When the (110) surface of Sc2IrPt (space group P4/mmm) (6.8 Å film) is calculated with r2SCAN, the work function Φ is 4.0 eV.

When the (112̄0) surface of Mg₂Pd₃Sn (space group P3̄m1) (11.3-Å-thick slab) is calculated with AM05, the work function Φ is 4.0 eV.

When the (0 0 1) surface of CdSn₄Se₅ (space group I4/mmm) (14.7-Å-thick slab) is calculated with r2SCAN, the work function Φ is 4.3 eV.

We ran PBEsol on the (1 0 0) surface of Ba₂ScO₄ (space group I4/mmm) (8.3-Å-thick slab) and found that its work function Φ is 4.4 eV.